First-principles data

In-Ga-Zn oxide (amorphous, 2:1:1 metal atomic ratio), O atom (bonded to 1 In, 1 Ga and 1 Zn; 2.76 Å from the defect) at interstitial H (charge -1; as H on metal; nearest metals Ga at 1.8 Å, In at 2.0 Å, Zn at 2.5 Å, In at 3.1 Å and Ga at 3.2 Å) | r2SCAN meta-GGA (remark: not checked against measurements; a learned potential made the glass; usually not the lowest form at this charge; without the cell's charged background, about 0.2 eV higher per unit of positive charge; with the core hole its sign may differ) | O 1s binding energy shift without final-state effects, relative to the O average in the defect-free film -0.30 eV | initial-state O 1s core-level binding energy shift relative to the same atom in the defect-free structure -0.13 eV